Computed values

Formula & Symmetry & System & Method & Remark & Result \\
\hline
As4 Si1 Sn1 Zn2 & I$\bar{4}$2m & at 0.5 GPa & hybrid DFT (HSE06) & - & minimum optical phonon frequency ω$_{min}$ at the Γ point (imaginary modes negative) 71.02 cm^-1 \\
Al2 In1 P3 & I$\bar{4}$m2 & - & DFT (PBEsol) & - & minimum optical phonon frequency ω$_{min}$ at the Γ point (imaginary modes negative) 83.64 cm^-1 \\
Mg1 Zn1 Zr1 & P4/nmm & - & DFT (r2SCAN) & - & minimum optical phonon frequency ω$_{min}$ at the Γ point (imaginary modes negative) 76.98 cm^-1 \\
Nb1 P1 Si1 & P4/nmm & strained +4.5% in shear between [001] and [110] & hybrid DFT (HSE06) & - & minimum optical phonon frequency ω$_{min}$ at the Γ point (imaginary modes negative) 136.4 cm^-1 \\
F6 Hg1 K1 Li1 & P312 & - & HSEsol & - & minimum optical phonon frequency ω$_{min}$ at the Γ point (imaginary modes negative) -796.9 cm^-1 \\
Co1 Ru1 Sc1 Zr1 & P4mm & biaxially strained by +2.4% in the (100) plane & hybrid DFT (HSE06) & - & minimum optical phonon frequency ω$_{min}$ at the Γ point (imaginary modes negative) 125.2 cm^-1 \\
calcium metatantalate (CaTa$_{2}$O$_{6}$) & P4/mmm & - & DFT (PBEsol) & doubtful: two programs disagree under PBEsol & minimum optical phonon frequency ω$_{min}$ at the Γ point (imaginary modes negative) -55.40 cm^-1 \\
Ag1 Pd1 Y2 & P4/mmm & biaxially strained by +1% in the (110) plane & optPBE-vdW & - & minimum optical phonon frequency ω$_{min}$ at the Γ point (imaginary modes negative) 73.57 cm^-1 \\
MgLa2Y & P4mm & +1.6% biaxial strain in the (001) plane, other dimensions held & SOGGA & - & minimum optical phonon frequency ω$_{min}$ at the Γ point (imaginary modes negative) 67.20 cm^-1 \\
Ga1 Ge1 P1 & P3m1 & strained +3% in shear between [0001] and [11$\bar{2}$0] & Hartree-Fock+SOC & - & minimum optical phonon frequency ω$_{min}$ at the Γ point (imaginary modes negative) 81.43 cm^-1 \\
KAg3TiSe4 & P-43m & - & PBEsol+SOC & - & minimum optical phonon frequency ω$_{min}$ at the Γ point (imaginary modes negative) 38.75 cm^-1 \\
CuGaC4N4 & P-43m & +1.5% uniaxial strain along [111] & DFT (r2SCAN) & - & minimum optical phonon frequency ω$_{min}$ at the Γ point (imaginary modes negative) 62.03 cm^-1; average high-frequency dielectric constant 2.783; directionally averaged long-wavelength refractive index 1.668; birefringence (n$_{e}$ − n$_{o}$) 0.016 \\
B2 Ga1 In1 Sb4 & Amm2 & - & BEEF-vdW & - & minimum optical phonon frequency ω$_{min}$ at the Γ point (imaginary modes negative) 27.35 cm^-1 \\
Be4 Mg1 S1 Se4 & I$\bar{4}$m2 & - & DFT (PBEsol) & - & minimum optical phonon frequency ω$_{min}$ at the Γ point (imaginary modes negative) 58.71 cm^-1 \\
Ba1 Br1 Lu1 O6 & P312 & at 3 GPa & r²SCAN+D3(BJ)-ATM & - & minimum optical phonon frequency ω$_{min}$ at the Γ point (imaginary modes negative) -46.68 cm^-1; average high-frequency dielectric constant 3.617; directionally averaged long-wavelength refractive index 1.902 \\
MnCo & Pmma & at 8 GPa & DFT (PBEsol) & - & minimum optical phonon frequency ω$_{min}$ at the Γ point (imaginary modes negative) 165.5 cm^-1 \\
Ba2 Cd1 Cu1 & R3m & - & HISS & - & minimum optical phonon frequency ω$_{min}$ at the Γ point (imaginary modes negative) 40.85 cm^-1 \\
Te2 V3 & I4/mmm & - & rVV10 & - & minimum optical phonon frequency ω$_{min}$ at the Γ point (imaginary modes negative) 45.93 cm^-1 \\
PbPtO4 & Cmmm & - & MACE-MPA-0 (machine-learned potential) & - & minimum optical phonon frequency ω$_{min}$ at the Γ point (imaginary modes negative) -65.73 cm^-1 \\
kesterite-type copper zinc tin sulphide & - & biaxially strained by +3.6% in the (001) plane & DFT (LDA) & - & minimum optical phonon frequency ω$_{min}$ at the Γ point (imaginary modes negative) 76.28 cm^-1 \\
hcp elemental cadmium & P6$_{3}$/mmc & - & DFT (PBEsol) & - & minimum optical phonon frequency ω$_{min}$ at the Γ point (imaginary modes negative) 37.98 cm^-1 \\
Au1 Ca1 Cu1 & Imm2 & - & HSE03 & - & minimum optical phonon frequency ω$_{min}$ at the Γ point (imaginary modes negative) 58.57 cm^-1 \\
Au3 Ge1 Mg3 & R$\bar{3}$m & - & DFT (PBEsol) & - & minimum optical phonon frequency ω$_{min}$ at the Γ point (imaginary modes negative) -27.53 cm^-1 \\
Ge1 Li1 Nb1 Os1 & F$\bar{4}$3m & - & DFT (PBEsol) & - & minimum optical phonon frequency ω$_{min}$ at the Γ point (imaginary modes negative) 186.8 cm^-1 \\